DFT results

r²SCAN on HSE06 geometries gives the (V_O + V_O) complex in HfO2 (Pca2_1, No. 29) (charge +1, spin 1/2, on the O site with 3 Hf at a mean 2.10 Å and the O site with 4 Hf at a mean 2.18 Å, about C1 symmetry, nucleus: Hf with 5 O at 2.01 to 2.20 Å, 3.92 Å from the atom with the most spin) (remark: the electron may be partly the host's own) a Voronoi atomic spin population ρ of 0.146 electrons.
PBEsol on HSE06 geometries gives the (V_C + H_i) complex in 4H-SiC (4H polytype, charge 0, spin 1/2, on the quasi-cubic site of C, about Cs symmetry, nucleus: Si with 1 H at 1.75 Å and 3 C at 1.87 to 1.90 Å, with the most spin) a Voronoi atomic spin population ρ of 0.237 electrons.
PBEsol on HSE06 geometries gives B on Si's site next to interstitial Si in diamond cubic Si (Fd-3m) (charge 0, spin 1/2, about Cs symmetry, nucleus: Si with 4 Si at 2.35 to 2.36 Å, 5.61 Å from the atom with the most spin, mean of 2 alike) (remark: this charge is never the stable one) a Voronoi atomic spin population ρ of 0.020 electrons.
r²SCAN on HSE06 geometries gives P_O in low quartz (SiO2) (charge +1, spin 1, about C1 symmetry, nucleus: Si with 3 O at 1.59 Å and 1 P at 2.23 Å, 2.23 Å from the atom with the most spin) (remark: the ground state is unsure) a Voronoi atomic spin population ρ of 0.045 electrons.
r²SCAN on HSE06 geometries gives C on N's site next to C on N's site in beta-Si3N4 (P63/m) (charge -1, spin 1/2, on the N site with 3 Si at a mean 1.73 Å and the N site with 3 Si at a mean 1.73 Å, about C3h symmetry, nucleus: Si with 3 N at 1.74 to 1.76 Å and 1 C at 1.78 Å, 1.78 Å from the atom with the most spin, mean of 6 alike) (remark: this charge is never the stable one) a Voronoi atomic spin population ρ of 0.012 electrons.